Computed values

[PBEsol] Sn2GeSi5 (Cm), V_{Sn}[0] defect (site 3 of 4), supercell size: 48 atoms, reference: pure elements (remark: doubtful): defect formation enthalpy ΔHf = 2.3 eV